First-principles data

gallium(III) nitride (GaN), Fe at an interstitial site (Fe$_{i}$), charge +1, spin 3/2, about C3v symmetry, nucleus: Ga with 4 N at 1.94 to 1.95 Å, 4.04 Å from the atom with the most spin, mean of 3 alike | DFT-HSE06 | quadrupole coupling eQVzz/h of ⁶⁹Ga: 5.81 MHz | field-gradient asymmetry η: 0.33 | net spin on the atom (in its Voronoi cell): 0.009 electrons | net s spin on the atom (in its PAW sphere): 0.005 electrons | net p spin on the atom (in its PAW sphere): 0.005 electrons
beta-gallia (space group C2/m, monoclinic), Mg-for-Ga substitution (Mg$_{Ga}$), charge +1, spin 1, on the Ga site with 6 O at a mean 2.00 Å, about C1 symmetry, nucleus: Ga with 4 O at 1.81 to 1.90 Å, 3.34 Å from the atom with the most spin | DD-PBE0 on HSE06 geometries (remark: the sign means little, as η is near 1) | quadrupole coupling eQVzz/h of ⁶⁹Ga: -28.4 MHz